SrS₂O₆ in R3, No. 146, 2D slab, N = 3 layers by HSE06+D3 (remark: doubtful: the cells may differ in a second way, such as a distortion that only some of them made, so their differences needn't come from the stated change) -> computed smallest direct gap 7.176 eV
La₂AgCu(010) slab in Pmn2₁, No. 31, 15.0 Å slab by PET-MAD-S 1.6 (machine-learned potential) -> surface energy 0.96 J/m²
Sc4SnS3 in Cmmm by DFT (PBEsol) -> volume 18.8 Å³ per atom
GaAl2N2P in P3m1, (11-20) surface, 6.7 Å film by HISS -> computed smallest direct gap 2.324 eV
DyNi2Ge2 in I4/mmm, (100) surface, 8.1 Å film by DFT (PBEsol) -> surface energy 1.60 J/m²
Y₆Pb₃GeSi₄ in P1, No. 1 by PET-OMAD-S (machine-learned potential) -> bulk modulus 70 GPa
scheelite-type YAsO4 in I41/a by DFT (r2SCAN) -> electron effective mass 0.50 electron masses
Ba₂SrInO in P4/mmm, No. 123, neutral point defect Va_Ba, 40-atom supercell by MVS -> density of states within about 0.4 eV of the Fermi level 0.572 states/eV per atom